First-principles data

DFT (PBEsol) gives tetragonal Mn2FePtPd2 (P4mm) (+3% uniaxial strain along [110], other dimensions held) (remark: not the ground state) a calculated band gap of 0.00 eV. MGGAC gives Sr2CuO2I (R-3m) a calculated band gap of 2.85 eV. PBEsol+DMFT predicts that tetragonal CoPt3 (P4/nmm) has a largest lasting moment of a d shell in the paramagnet of 1.306 μB, a largest instantaneous moment of a d shell of 1.799 μB and a mass enhancement of the quasiparticles of 2.453. DFT (PBEsol) gives tetragonal Ni7GeAs2 (I4/mmm) a reflectance at 589 nm of 63.31 %, a refractive index at 589 nm of 2.111, an extinction coefficient at 589 nm of 3.652, a refractive index at 193 nm of 1.620 and an extinction coefficient at 193 nm of 1.800. r2SCAN+D3(BJ) predicts that triclinic CH3N3O2S (P-1) (+3% uniaxial strain along [001], other dimensions held) (remark: doubtful) has a hole mass (harmonic mean over directions) of 5.045 m_e. r2SCAN meta-GGA gives Ca2Ag7AuP4 (Pm) (+1.2% biaxial strain in the (001) plane) a density of states within about 0.4 eV of the Fermi level of 0.145 states/eV per atom, an energy relative to the unstrained cell of 2.072 meV/atom and a mean in-plane stress, positive in tension of 1.551 GPa. MACE-MPA-0 (machine-learned potential) predicts that trigonal CsGeSbBr6 (P312) has a shear modulus (Hill average) of 4.15 GPa, a Young's modulus (Hill average) of 11.05 GPa, an elastic constant C11 of 17.35 GPa, an elastic constant C12 of 9.22 GPa, an elastic constant C13 of 7.11 GPa and an elastic constant C33 of 16.27 GPa. PET-MAD-S 1.6 (machine-learned potential) gives Ti2NbAl9 (C2/m) (+2% biaxial strain in the (001) plane) a volume of 16.1 Å³ per atom. DFT (PBEsol) predicts that tetragonal MgMnSe2 (P-4m2) (at 6 GPa) has a change in volume of -9.059 %. DFT-LDA predicts that orthorhombic Ti5NbIr6 (Immm) has a density of states within about 0.4 eV of the Fermi level of 0.628 states/eV per atom. MACE-MPA-0 (machine-learned potential) gives triclinic Hf4CN2 (P1) a volume of 13.7 Å³ per atom. MACE-MPA-0 (machine-learned potential) gives tetragonal Zn2SeO (P-4m2) an elastic constant C44 of 34.93 GPa, a Poisson's ratio (Hill average) of 0.344, a longitudinal speed of sound in a polycrystal of 4.635 km/s, a transverse speed of sound in a polycrystal of 2.261 km/s and an elastic Debye temperature of 293.6 K.